Crystal, System, Functional, Remark, Result
α-cristobalite SiO2(101) slab terminated by single silanols at a coverage of 4.9 nm⁻², "tricarbonyl(trimethylenemethane)ruthenium adsorbed on a full inhibitor layer of (dimethylamino)trimethylsilane (bound by SiMe3(NMe2) + H* → SiC3H9* + C2H7N; 2.5 per nm²), less one molecule per cell,, 1.63 nm² cell", HSE06-D3(BJ)//r2SCAN+rVV10, not checked against measurements, molecular adsorption energy (negative if bound) -0.77 eV
clean TiN(100), "reaction AlH3(NMe3) → AlH3* + NMe3* (AlH3(NMe3) = trihydrido(trimethylamine)aluminium) at a full inhibitor layer of butanethiol (bound by BuSH → C4H9S* + ½ H2; 5.6 per nm²), 1.78 nm² cell, gas at 10 Pa", transition-state theory on rev-vdW-DF2//r2SCAN+rVV10, "not checked against measurements; from a constrained structure, not a true saddle; the final products' energy is unknown; the inhibitors move aside, over an unknown barrier; the reference layer relaxed to a lower form; with estimated vibrations", "log10 of the net rate per site in s⁻¹, ignoring competing reactions (150 °C) -54.9; log10 of the net rate per site in s⁻¹, ignoring competing reactions (250 °C) -44.4; log10 of the net rate per site in s⁻¹, ignoring competing reactions (350 °C) -37.2"
clean W(110), "reaction [C6H13F3NSi]* + Hf(NMe2)4 → NMe2* + [C6H13F3NSi]Hf(NMe2)3* (Hf(NMe2)4 = tetrakis(dimethylamido)hafnium) at a full inhibitor layer of (dimethylamino)dimethyl(3,3,3-trifluoropropyl)silane (bound by SiMe2(C2H4CF3)(NMe2) → SiC6H13NF3* + CH3*; 1.3 per nm²), 1.48 nm² cell", r2SCAN+rVV10, an unconfirmed saddle; the reference layer relaxed to a lower form, reacting Hf-N distance at the transition state (shorter of two) 2.37 Å; reacting Hf-N distance at the transition state (longer of two) 2.74 Å; reacting N-W distance at the transition state 2.32 Å
clean Ru(0001), "reaction Ta(NtBu)(NMe2)3 → C10H26N4Ta* + H* (by C-H scission; Ta(NtBu)(NMe2)3 = (tert-butylimido)tris(dimethylamido)tantalum) at a full inhibitor layer of butanethiol (bound by BuSH → C4H9S* + ½ H2; 5.7 per nm²), 1.57 nm² cell, gas at 10 Pa", transition-state theory on optB88-vdW//r2SCAN+rVV10, "not checked against measurements; a surface atom is drawn up, over an unknown barrier; from a constrained structure, not a true saddle; with estimated vibrations", Arrhenius activation energy of the reaction from the adsorbed state (250 °C) 5.13 eV; log10 of the rate constant of the reaction from the adsorbed state in s⁻¹ (250 °C) -40.6; log10 of the reaction probability per collision (250 °C) -52.0
amorphous HfO2 surface with an OH density of 6.7 nm⁻², "reaction MoOCl4 → MoOCl3* + Cl*, 1.19 nm² cell", r2SCAN+rVV10, "this method missed its lab check on barriers; a lower path may exist; a proton moves first, over the path's highest saddle; one patch of a glass that a learned potential made", transition-state energy of a proton's move on adsorption (relative to the separated reactants) -0.42 eV
bare Cu(111), "(ethylcyclopentadienyl)(pyrrolyl)ruthenium adsorbed on a full inhibitor layer of butanethiol (bound by BuSH → C4H9S* + ½ H2; 6.1 per nm²), less one molecule per cell,, 1.48 nm² cell", r2SCAN+rVV10, not checked against measurements, molecular adsorption energy (negative if bound) -0.62 eV